According to r2SCAN, GaIn₄Mg₄ [I4/mmm, no. 139] has an absorption of a small sphere in water (400 to 700 nm) of 4.3 μm²/μm³ and an absorption of a small sphere in water (700 to 1350 nm) of 1.1 μm²/μm³.